Cr$_3$Ti$_2$Ge in P6$_3$/mmc, partner: sapphire(0001) by r2SCAN+rVV10 → interfacial adhesion work W$_{adh}$ with α-alumina (0001) (DFT, r²SCAN+rVV10) 3.38 J/m^2, wetting ratio W$_a$/W$_c$ on α-Al₂O₃(0001) from r2SCAN with rVV10 dispersion 0.61
Cr$_3$Ta$_2$Ge in Cmcm by r2SCAN+rVV10 → interfacial adhesion work W$_{adh}$ with α-alumina (0001) (DFT, r²SCAN+rVV10) 2.92 J/m^2
Zr$_3$P in Pnma, partner: sapphire(0001) by r2SCAN+rVV10 → interfacial adhesion work W$_{adh}$ with α-alumina (0001) (DFT, r²SCAN+rVV10) 2.28 J/m^2, wetting ratio W$_a$/W$_c$ on α-Al₂O₃(0001) from r2SCAN with rVV10 dispersion 0.53, interfacial energy with sapphire(0001) (r2SCAN+rVV10) 1.99 J/m^2